Calculations on ordered K0.5Li1.5Au (P4/nmm) with DFT-r2SCAN yield a width of the hyperbolic range of photon energy of 0.00 eV, a chroma C* of 6, a lightness L* of 87, a redness a* of 1, a yellowness b* of 5 and a least plasma energy over polarisations of 4.43 eV. With r2SCAN+rVV10, we obtain for BiAcBr (Cmcm) a width of the hyperbolic range of photon energy of 1.47 eV, a chroma C* of 7, a lightness L* of 64, a redness a* of 5, a yellowness b* of 6 and a least plasma energy over polarisations of 0.20 eV. Calculations on Ga2Ni6B (Fm-3m) with DFT-r2SCAN yield a width of the hyperbolic range of photon energy of 0.00 eV, a chroma C* of 16, a lightness L* of 81, a redness a* of -1, a yellowness b* of 16 and a least plasma energy over polarisations of 3.59 eV. With DFT-r2SCAN, we obtain for MoPtGe (Pnma) a width of the hyperbolic range of photon energy of 0.00 eV, a chroma C* of 5, a lightness L* of 76, a redness a* of 4, a yellowness b* of 3 and a least plasma energy over polarisations of 2.53 eV. Calculations on In5LiNa (P4/mmm) with DFT-r2SCAN yield a width of the hyperbolic range of photon energy of 0.00 eV, a chroma C* of 0.00, a lightness L* of 93, a redness a* of 0.00, a yellowness b* of 0.00 and a least plasma energy over polarisations of 6.99 eV. Calculations on NiPo2 (P-3m1) with r2SCAN+rVV10 yield a width of the hyperbolic range of photon energy of 0.00 eV, a chroma C* of 11, a lightness L* of 86, a redness a* of -1, a yellowness b* of 11 and a least plasma energy over polarisations of 4.83 eV. Calculations on Sn2AuCs2 (C2/c) with DFT-r2SCAN yield a width of the hyperbolic range of photon energy of 0.00 eV, a chroma C* of 4, a lightness L* of 66, a redness a* of -1, a yellowness b* of -3 and a least plasma energy over polarisations of 1.32 eV. Calculations on Tl5O2 (R3m) with DFT-r2SCAN yield a width of the hyperbolic range of photon energy of 0.00 eV, a chroma C* of 7, a lightness L* of 64, a redness a* of 3, a yellowness b* of -6 and a least plasma energy over polarisations of 2.11 eV.